LiAsF6 in R-3, no. 148, Ru on the As site, 1 in 4
functional: HSE06@PBE
remark: doubtful
calculated maximum gap around the Fermi energy: 3.777 eV

GeSi2N4 in Pm, no. 6, neutral Ge vacancy defect (site 1 of 2), 42-atom cell, from the pure elements
functional: RPBE+D3
remark: doubtful: it includes the strain energy of another functional's geometry
formation energy: 8.3 eV